Computed values

Crystal & Symmetry & Case & Method & Result & experiment \\
\hline
ordered Hf0.5Ti0.5Ga2 & I-4m2 & neutral Ti monovacancy, 24 atoms per supercell, pure elements as reference & PET-OMAD-S (machine-learned potential) & ΔE_f 2.0 eV & - \\
Bi2Sn6AuNi & C2 & In substitutional on Sn (site 1 of 3), doped with 16.7% indium & PBEsol & density of states N(E) averaged over approximately E_F ± 0.4 eV 0.454 states/eV per atom & - \\
PdCo3Fe4 & Im-3m & neutral Co monovacancy, cell size N_atoms = 32 & r2SCAN & density of states N(E) averaged over approximately E_F ± 0.4 eV 0.619 states/eV per atom; spin polarization near the Fermi level -55.51 %; maximum spin magnetic moment on a single atom 3.152 μB & - \\
diamond cubic Si & Fd-3m & - & HSE06@PBE & computed bandgap energy 1.1 eV & band gap 1.1 eV (diamond structure, 0 K) \\